Ge_Cu in a-Cu50Ta50 (mean over sites) was studied in DFT-r2SCAN (remark: this method missed its lab check; a learned potential made the glass; only 1 site gave a value; sites were chosen for an easy hop of the host's atom), where its vacancy-hop activation energy relative to Cu self-diffusion (migration barrier difference minus binding energy) equals 0.26 eV.